- MnCr2VTe6 (space group R-3), (0001) surface: r²SCAN work function Φ 4.4 eV
- AgAsSe (space group Pnma), (010) surface: r²SCAN+rVV10 work function Φ 5.2 eV
- CuAsF5 (space group P21/m): r²SCAN+rVV10 net magnetic moment μ 0.0 μB per atom
- CuYS2 (space group P3m1): r²SCANh calculated direct gap E_g^dir 2.95 eV, calculated density 4.42 g cm⁻³, E_hull (compound itself excluded from the hull) 7 meV per atom
- Nb2N3 (space group Pnma): r²SCAN V/N 10 A^3/atom
- zavaritskite (bismuth oxyfluoride) (space group P4/nmm): r²SCAN calculated density 9.31 g cm⁻³, E_hull (compound itself excluded from the hull) -23 meV per atom, crystal binding energy relative to isolated atoms 3.94 eV/atom [measured: density = 9.1 g/cm³ (E0_1 type)]
- Fe4Ge3O12 (space group P1): r²SCAN+U E_form -1.6 eV/atom
- rutile molybdenum dioxide: r²SCAN+U calculated density 6.13 g cm⁻³, E_hull (compound itself excluded from the hull) -94 meV per atom, density of states at the Fermi energy 0.10 per eV per atom [measured: MoO2 (monoclinic, P21/c): density = 6.34 g/cm³]